First-principles data

At the optB88-vdW on rev-vdW-DF2 geometries level, an ordered monolayer of the carboxylic acid C13H23F3O2 (R-COOH → RCOO* + ½ H2, R = 12,12,12-trifluorododecyl) on bare Ni(111) (3.21 molecules per nm², 1 per cell) (remark: this kind of calculation missed its lab check; such changes were mostly too negative; noisy by about 0.05 eV) shows a work function difference (coated minus uncoated) of -0.43 eV.
At the optB88-vdW on rev-vdW-DF2 geometries level, an ordered monolayer of the phosphonic acid C11H25O4P (R-PO(OH)2 → RPO3H* + ½ H2, R = 11-hydroxyundecyl) on clean RuAl(110) (areal density 3.19 nm⁻², 2-molecule supercell) (remark: this kind of calculation missed its lab check; r2SCAN+rVV10's magnetism here may be an artefact; such changes were mostly too negative; noisy by about 0.05 eV) shows a work function difference (coated minus uncoated) of -0.65 eV.